gas-phase reaction Hf(NMe2)(OiPr)3 → Hf(NMe2)(OiPr)2 + OiPr / PBE0-D3(BJ) (remark: not checked against measurements) / bond dissociation enthalpy at 298 K: 478.2 kJ/mol / reaction entropy at 298 K and 1 bar: 188 J/(mol K)
Nb₄N₃ [I4/mmm], interstitial Co diffusion / HSE06 on r2SCAN geometries (remark: not checked against measurements; a hybrid on so coarse a k-mesh is unreliable in a metal) / migration barrier (in all three dimensions): 3.39 eV
cleavage of acac* into CH₃CCHC(CH₃)O* and O* on Al/Ir-terminated IrAl(110), acac: acetylacetonate / harmonic transition-state theory on r2SCAN+rVV10//rev-vdW-DF2 (remark: the same calculation in rev-vdW-DF2 missed its lab check on barriers) / log10 of the forward rate constant in s⁻¹ (200 °C): 9.1 / log10 of the forward rate constant in s⁻¹ (300 °C): 9.8 / log10 of the forward rate constant in s⁻¹ (400 °C): 10.2 / log10 of the backward rate constant in s⁻¹ (300 °C, per site at unit coverages): 6.1
a-InGaZnO (In:Ga:Zn = 1:1:2), Zn atom (bonded to 4 O; 3.38 Å from the defect) at an O vacancy holding one H (charge -1; as H on metal; the missing O was bonded to 1 In, 1 Ga and 2 Zn; nearest metals Zn at 2.0 Å, Ga at 2.0 Å, In at 2.1 Å, Zn at 2.3 Å and Zn at 3.4 Å) / DFT (r2SCAN) (remark: not checked against measurements; a learned potential made the glass; it may ionize in a larger cell; metals trap two of the electrons, and in HSE06 such forms are almost never as stable as charge +1; without the cell's charged background, about 0.2 eV higher per unit of positive charge; with the core hole its sign may differ) / initial-state Zn 1s binding-energy shift (relative to its element's mean in the defect-free film): -0.13 eV / initial-state Zn 1s binding-energy shift (relative to the same atom without the defect): 0.04 eV
amorphous SiO2 with 4.1 OH per nm², reaction O-H* + SiMe3(NHSiMe3) → O-SiMe2(NHSiMe3)* + CH4 (first ligand exchange), 1.45 nm² cell / rev-vdW-DF2//r2SCAN+rVV10 (remark: not checked against measurements; one patch of a glass that a learned potential made) / adsorption energy before reaction (negative if bound): -1.19 eV / reaction energy (from the separated reactants to the separated products): -1.78 eV / reaction energy (from the separated reactants to the separated products, at the best site found): -2.14 eV / reaction energy (from the separated reactants to the adsorbed products, before desorption): -2.02 eV / desorption energy of the gaseous product: 0.24 eV
low-density a-InGaZnO₄ model with ρ = 5.53 g·cm⁻³, O atom (bonded to 3 In and 1 Ga; to 2 In and 1 Ga without the defect; 2.65 Å from the defect) at an O vacancy (charge 0; the missing O was bonded to 2 In and 2 Ga; nearest metals Ga at 1.7 Å, In at 1.8 Å, In at 2.4 Å, Ga at 2.5 Å and In at 3.3 Å) / DFT (r2SCAN) (remark: such values missed their lab check; a learned potential made the glass) / quadrupole coupling C_Q of ¹⁷O: 2.77 MHz / field-gradient asymmetry η: 0.83
PdBi [Cmc21], r2SCAN structure, axes b < a < c / LAK + Boltzmann transport with a constant relaxation time (remark: the same calculation in r2SCAN missed its lab check on Hall coefficients for a constant mean free path) / ordinary weak-field Hall coefficient at 295 K (negative if electron-like) (field along a): 0.865 ×10⁻¹⁰ m³/C / ordinary weak-field Hall coefficient at 295 K (negative if electron-like) (field along b): 1.52 ×10⁻¹⁰ m³/C / ordinary weak-field Hall coefficient at 295 K (negative if electron-like) (field along c): 2.78 ×10⁻¹⁰ m³/C / ordinary weak-field Hall coefficient at 295 K (negative if electron-like) (averaged over directions): 1.72 ×10⁻¹⁰ m³/C
O at the Mo(110)/β-Si₃N₄(0001) coincidence interface, one solute atom per 1.05 nm², with Si₃N₄ strained 3.6% and 1.5% to fit a 15:2 surface-cell match at 19.5° rotation / DFT (r2SCAN) (remark: this method missed its lab check; an idealized interface, with no sites tried inside the Si3N4; the fracture surfaces are metastable; includes a transfer of charge that parted faces wouldn't have) / Rice-Wang change in the work of separation per solute atom (negative if embrittling) (solute on the Si3N4 fracture surface): 2.24 eV / change in the work of separation per area (solute on the Si3N4 fracture surface): 0.34 J/m²